Simulation summary

Crystal; System; Method; Remark; Result
CuCl(110) slab; reaction Cu* + TMEDA(g) → Cu(TMEDA)* (TMEDA = tetramethylethylenediamine) at a top Cu atom (originally bonded to 3 Cl), surface area of 1.60 nm² per cell; ωB97M-V//r²SCAN+rVV10; "not checked against measurements; the whole slab distorted, so it may not be the real surface"; reaction energy of the ligand's uptake -1.14 eV
F-terminated amorphous SiO2 (4.1 F nm⁻²); "C atom (bonded to 3 C and Hf; one of 2 alike) of intact adsorbed Hf(MeCp)2Me(OMe), coverage 0.69 × 10¹⁴ cm⁻²"; r²SCAN on r²SCAN+rVV10 geometries; "one small patch, and a learned potential made the glass; the surface is metastable, as it has a lower form; partly dissociated, with a bond stretched by over 18%"; "Bader charge of C (ground state) 0.01 e; Bader charge of C (with the core hole, counting its charge) -1.25 e; adsorbate's gain of Bader electrons with the core hole (which overstates the charge transfer) 0.06; range of the initial-state C 1s shifts over the like atoms (highest less lowest) 0.16 eV"
elementary step NH3* + I* ⟶ NH2* + HI* on I-precovered Mo(321) at 6.3 I per nm²; in-plane cell area 1.11 nm²; harmonic transition-state theory on optB88-vdW//rev-vdW-DF2; the same calculation in rev-vdW-DF2 missed its lab check on clean surfaces' barriers; "log10 of the forward rate constant in s⁻¹ (200 °C, per site at unit coverages) -7.8; log10 of the forward rate constant in s⁻¹ (300 °C, per site at unit coverages) -4.3; log10 of the forward rate constant in s⁻¹ (400 °C, per site at unit coverages) -1.8"
gaseous LaCl2(SH); name: dichloro(sulfanyl)lanthanum; G0W0@ωB97X-D3(BJ)//ωB97X-D3(BJ); not checked against measurements; "binding energy of occupied level 1 (counted from the highest, with levels of like energy grouped) 9.9 eV; binding energy of occupied level 2 (counted from the highest, with levels of like energy grouped) 10.1 eV; binding energy of occupied level 3 (counted from the highest, with levels of like energy grouped) 11.4 eV; binding energy of occupied level 4 (counted from the highest, with levels of like energy grouped) 11.7 eV; binding energy of occupied level 5 (counted from the highest, with levels of like energy grouped) 11.9 eV; binding energy of occupied level 6 (counted from the highest, with levels of like energy grouped) 12.3 eV"
Si(OH)2F-NHSiH3 + N(CH3)4⁺/OH⁻ reaction in water (Si–N cleavage, silicon nitride cluster model); with 3 extra water molecules treated explicitly, 1 mol L⁻¹ preassembled etchant, via an associative pathway; r²SCAN-D4/SMD//B3LYP-D4; "this method missed its lab check; the change with temperature is unreliable; ωB97M-V's Si-N barriers are far below those from measured etch rates"; log10 of the Eyring rate per bond in s⁻¹ (80 °C, 1 mol/L of preassociated etchant) 3.8
wurtzite AlN; zirconium–beryllium complex (Zr_{Al}–Be_{Al}), charge +1, spin 1/2, about C1 symmetry, nucleus: N with 4 Al at 1.89 to 1.90 Å, 2.87 Å from the atom with the most spin; r²SCAN on HSE06 geometries; -; "quadrupole coupling eQVzz/h of ¹⁴N 0.22 MHz; net spin on the atom (in its Voronoi cell) 0.051 electrons"
Si replacing one Ge atom in isolated 1L puckered GeS; -; r²SCAN+rVV10 + SOC; such values missed their lab check; "transition level above valence band (+2/+1) -1.08 eV; transition level below conduction band (+2/+1) 3.04 eV; transition level relative to the vacuum level (+2/+1) -6.42 eV; transition level above valence band (+1/0) -0.06 eV; transition level below conduction band (+1/0) 2.01 eV; transition level relative to the vacuum level (+1/0) -5.39 eV"
fluorinated monoclinic ZrO2(001), with 7.5 bridging F per nm²; etch step *ZrF2 + HCl(g) → *ZrF2-Cl + H (on 1 O) (HCl splitting its H-Cl bond), simulation cell of 1.07 nm²; r²SCAN+rVV10; "not checked against measurements; no saddle was found"; activation barrier (from the start of the path) 0.00 eV
amorphous InGaZnO_x (In/Ga/Zn molar ratio 1/3/2); "O atom (bonded to 1 In, 1 Ga and 1 Zn; 3.51 Å from the defect) at an O vacancy (charge +2; the missing O was bonded to 1 In, 1 Ga and 2 Zn; nearest metals Ga at 2.0 Å, Zn at 2.1 Å, Zn at 2.5 Å, In at 2.7 Å and Ga at 3.5 Å)"; LAK on r²SCAN geometries; "such values missed their lab check; a learned potential made the glass; includes a lasting rearrangement of the glass"; quadrupole coupling C_Q of ¹⁷O 3.81 MHz
amorphous InGaZnO_x (In/Ga/Zn molar ratio 3/1/1); "In atom (bonded to 6 O; 3.54 Å from the defect) at an O vacancy holding one H (charge -1; as H on metal; the missing O was bonded to 3 In and 1 Zn; nearest metals In at 2.0 Å, Zn at 2.2 Å, In at 2.3 Å, In at 2.3 Å and Ga at 3.0 Å)"; DFT (r2SCAN); "not checked against measurements; a learned potential made the glass; it may ionize in a larger cell; metals trap two of the electrons, and in HSE06 such forms are almost never as stable as charge +1; includes a lasting rearrangement of the glass; without the cell's charged background, about 0.2 eV higher per unit of positive charge; with the core hole its sign may differ"; "initial-state In 1s binding-energy shift (relative to its element's mean in the defect-free film) 0.12 eV; initial-state In 1s binding-energy shift (relative to the same atom without the defect) -0.26 eV"
[VO(H2O)5]²⁺ + C2H3O2⁻ = [VO(C2H3O2)(H2O)4]⁺ + H2O (aqueous); ligand, in any protonation state: acetate; ωB97M-V/SMD//B3LYP-D4 with no outer waters; "this method missed its lab check; the method's mean absolute error on like measurements is 9.3 log units"; "log10 of the binding constant at 25 °C 12.3; standard Gibbs energy of reaction at 25 °C -70.3 kJ/mol"
Pt replacing Si near the interface of Si4O5N2 on Si(001); located in Si, interface 1 at a distance of 3.4 Å; HISS; "one site in one model; one charge is only metastable"; "transition level above valence band of Si (+2/+1) -0.25 eV; transition level above valence band of Si (-1/-2) 1.54 eV"